[r2SCAN with a full core hole] amorphous In-Ga oxide (In:Ga = 3:1), O atom (neighbours Ga at 1.91 Å (which has 4 O), Ga at 1.98 Å (4 O), In at 2.23 Å (5 O), In at 2.27 Å (5 O)), defect-free, quenched sample 1, 1 eV broadening, energy scale calibrated to ZnO's measured peak (remark: such values missed their lab check; a learned potential made the glass): O K-edge absorption onset at a cross section of 0.25 Mb = 532.64 eV, normalized first moment of the O K-edge XAS spectrum over 528–548 eV = 538.36 eV, O K-edge NEXAFS peak position (1st of 2) = 535.5 eV, energy position of oxygen K-edge XANES peak 2 of 2 = 538.4 eV
[r2SCAN with half a core hole] amorphous InGaZnO4 quenched at 3 K/ps, O atom (neighbours Ga at 1.88 Å (which has 4 O), Ga at 1.94 Å (4 O), Zn at 2.18 Å (4 O), In at 2.31 Å (5 O); 2.68 Å from the defect) at an O vacancy (charge +2; the missing O was bonded to 1 In, 2 Ga and 1 Zn; nearest metals In at 2.2 Å, Zn at 2.4 Å, Ga at 2.5 Å, Ga at 2.8 Å and In at 3.1 Å), 1 eV broadening, energy scale calibrated to ZnO's measured peak (remark: such values missed their lab check; a learned potential made the glass): O K-edge absorption onset at a cross section of 0.25 Mb = 532.29 eV, normalized first moment of the O K-edge XAS spectrum over 528–548 eV = 538.87 eV, O K-edge NEXAFS peak position (1st of 3) = 535.1 eV, energy position of oxygen K-edge XANES peak 2 of 3 = 538.3 eV, O K-edge XAS peak energy E_peak (3rd of 3) = 542.8 eV
[r2SCAN with half a core hole] amorphous indium gallium zinc oxide with an atomic ratio of In:Ga:Zn = 4:1:1, O atom (neighbours Zn at 1.92 Å (which has 5 O), In at 2.00 Å (5 O), In at 2.06 Å (6 O)), defect-free, quenched sample 2, 1 eV broadening, energy scale calibrated to ZnO's measured peak (remark: such values missed their lab check; a learned potential made the glass): O K-edge absorption onset at a cross section of 0.25 Mb = 531.47 eV, normalized first moment of the O K-edge XAS spectrum over 528–548 eV = 538.92 eV, O K-edge NEXAFS peak position (1st of 2) = 535.7 eV, energy position of oxygen K-edge XANES peak 2 of 2 = 544.1 eV
[r2SCAN with a full core hole] amorphous In-Ga-Zn oxide (In:Ga:Zn = 1:3:6), O atom (neighbours Zn at 1.88 Å (which has 3 O), Ga at 1.97 Å (4 O), Zn at 2.04 Å (4 O), Zn at 2.07 Å (4 O); 2.38 Å from the defect) at an O vacancy (charge +2; the missing O was bonded to 1 Ga and 3 Zn; nearest metals Ga at 2.1 Å, Zn at 2.4 Å, Zn at 2.4 Å, Zn at 2.6 Å and Zn at 2.9 Å), 1 eV broadening, energy scale calibrated to ZnO's measured peak (remark: such values missed their lab check; a learned potential made the glass; includes a lasting rearrangement of the glass): O K-edge absorption onset at a cross section of 0.25 Mb = 532.54 eV, normalized first moment of the O K-edge XAS spectrum over 528–548 eV = 538.40 eV, O K-edge NEXAFS peak position (1st of 2) = 534.3 eV, energy position of oxygen K-edge XANES peak 2 of 2 = 536.8 eV
[LAK with a full core hole on r2SCAN geometries] amorphous In-Ga-Zn oxide (In:Ga:Zn = 2:1:2), O atom (of a hydroxyl; neighbours In at 2.08 Å (which has 4 O), In at 2.15 Å (6 O); H at 0.985 Å; 0.98 Å from the defect) at interstitial H (charge +1; as a hydroxyl; nearest metals Ga at 2.4 Å, In at 2.4 Å, In at 2.7 Å, Zn at 2.8 Å and Zn at 3.0 Å), 1 eV broadening, energy scale calibrated to ZnO's measured peak (remark: such values missed their lab check; a learned potential made the glass): O K-edge absorption onset at a cross section of 0.25 Mb = 532.97 eV, normalized first moment of the O K-edge XAS spectrum over 528–548 eV = 539.25 eV, O K-edge NEXAFS peak position (1st of 3) = 535.0 eV, energy position of oxygen K-edge XANES peak 2 of 3 = 538.9 eV, O K-edge XAS peak energy E_peak (3rd of 3) = 546.3 eV
[r2SCAN with a full core hole] amorphous indium gallium zinc oxide with an atomic ratio of In:Ga:Zn = 1:1:4, mean spectrum of 8 random O atoms, defect-free, quenched sample 3, 1 eV broadening, energy scale calibrated to ZnO's measured peak (remark: such values missed their lab check; a learned potential made the glass): O K-edge absorption onset at a cross section of 0.25 Mb = 532.31 eV, normalized first moment of the O K-edge XAS spectrum over 528–548 eV = 538.63 eV, energy position E_max of the only O K-edge XAS maximum = 536.9 eV
[r2SCAN with half a core hole] amorphous indium gallium zinc oxide with an atomic ratio of In:Ga:Zn = 1:3:2, O atom (neighbours Ga at 1.81 Å (which has 4 O), Zn at 1.96 Å (4 O), In at 2.11 Å (5 O)), defect-free, quenched sample 2, 1 eV broadening, energy scale calibrated to ZnO's measured peak (remark: such values missed their lab check; a learned potential made the glass): O K-edge absorption onset at a cross section of 0.25 Mb = 532.11 eV, normalized first moment of the O K-edge XAS spectrum over 528–548 eV = 539.11 eV, O K-edge NEXAFS peak position (1st of 4) = 535.8 eV, energy position of oxygen K-edge XANES peak 2 of 4 = 538.0 eV, O K-edge XAS peak energy E_peak (3rd of 4) = 539.3 eV, O K-edge NEXAFS peak position (4th of 4) = 541.0 eV
[r2SCAN with a full core hole] amorphous In-Zn oxide (In:Zn = 1:1), O atom (neighbours Zn at 1.95 Å (which has 4 O), In at 2.05 Å (5 O), In at 2.11 Å (6 O)), defect-free, quenched sample 1, 1 eV broadening, energy scale calibrated to ZnO's measured peak (remark: such values missed their lab check; a learned potential made the glass): O K-edge absorption onset at a cross section of 0.25 Mb = 531.42 eV, normalized first moment of the O K-edge XAS spectrum over 528–548 eV = 538.63 eV, O K-edge NEXAFS peak position (1st of 3) = 533.2 eV, energy position of oxygen K-edge XANES peak 2 of 3 = 537.5 eV, O K-edge XAS peak energy E_peak (3rd of 3) = 545.7 eV
[r2SCAN with a full core hole] amorphous indium gallium zinc oxide with an atomic ratio of In:Ga:Zn = 4:2:3, O atom (neighbours Ga at 1.87 Å (which has 4 O), In at 2.22 Å (6 O), In at 2.32 Å (6 O)), defect-free, quenched sample 1, 1 eV broadening, energy scale calibrated to ZnO's measured peak (remark: such values missed their lab check; a learned potential made the glass): O K-edge absorption onset at a cross section of 0.25 Mb = 531.45 eV, normalized first moment of the O K-edge XAS spectrum over 528–548 eV = 537.84 eV, O K-edge NEXAFS peak position (1st of 2) = 533.0 eV, energy position of oxygen K-edge XANES peak 2 of 2 = 536.6 eV
[r2SCAN with a full core hole] amorphous In-Ga-Zn oxide (In:Ga:Zn = 2:1:1), O atom (of a hydroxyl; neighbours Zn at 1.98 Å (which has 5 O), In at 2.06 Å (5 O); H at 0.985 Å; 0.98 Å from the defect) at interstitial H (charge +1; as a hydroxyl; nearest metals Zn at 2.5 Å, In at 2.5 Å, In at 2.6 Å, Ga at 2.7 Å and In at 3.1 Å), 1 eV broadening, energy scale calibrated to ZnO's measured peak (remark: such values missed their lab check; a learned potential made the glass): O K-edge absorption onset at a cross section of 0.25 Mb = 532.90 eV, normalized first moment of the O K-edge XAS spectrum over 528–548 eV = 539.57 eV, O K-edge NEXAFS peak position (1st of 2) = 538.4 eV, energy position of oxygen K-edge XANES peak 2 of 2 = 541.7 eV
[r2SCAN with half a core hole] a-In-Zn-O (cation ratio In:Zn = 1:3), O atom (neighbours Zn at 2.00 Å (which has 5 O), In at 2.03 Å (5 O), In at 2.05 Å (4 O); 2.31 Å from the defect) at an O vacancy (charge +2; the missing O was bonded to 2 In and 2 Zn; nearest metals In at 2.1 Å, Zn at 2.6 Å, Zn at 2.6 Å, In at 2.7 Å and Zn at 3.2 Å), 1 eV broadening, energy scale calibrated to ZnO's measured peak (remark: such values missed their lab check; a learned potential made the glass; includes a lasting rearrangement of the glass): O K-edge absorption onset at a cross section of 0.25 Mb = 530.68 eV, normalized first moment of the O K-edge XAS spectrum over 528–548 eV = 538.50 eV, O K-edge NEXAFS peak position (1st of 4) = 532.8 eV, energy position of oxygen K-edge XANES peak 2 of 4 = 535.1 eV, O K-edge XAS peak energy E_peak (3rd of 4) = 538.8 eV, O K-edge NEXAFS peak position (4th of 4) = 546.8 eV
[r2SCAN with a full core hole] amorphous indium gallium zinc oxide with an atomic ratio of In:Ga:Zn = 3:1:1, O atom (neighbours Ga at 1.81 Å (which has 5 O), In at 2.13 Å (6 O), In at 2.18 Å (6 O)), defect-free, quenched sample 1, 1 eV broadening, energy scale calibrated to ZnO's measured peak (remark: such values missed their lab check; a learned potential made the glass): O K-edge absorption onset at a cross section of 0.25 Mb = 532.21 eV, normalized first moment of the O K-edge XAS spectrum over 528–548 eV = 538.16 eV, O K-edge NEXAFS peak position (1st of 2) = 534.3 eV, energy position of oxygen K-edge XANES peak 2 of 2 = 537.8 eV